Computed values

Si vacancy near the SiO₂/Si₀.₇₅Ge₀.₂₅(001) interface (Si₀.₇₅Ge₀.₂₅ strained to Si), distance into Si₀.₇₅Ge₀.₂₅ from interface 1: 0.9 Å, first coordination shell of 2 O and 2 Si | HISS (remark: one site in one model; shallow levels aren't counted; the defect moves or rebonds away from this site; includes a wider rearrangement of the stack) | most stable defect charge state with the Fermi energy at the valence-band maximum of Si₀.₇₅Ge₀.₂₅: 0.00 e | equilibrium charge state with EF at the conduction band edge of Si₀.₇₅Ge₀.₂₅: -1 e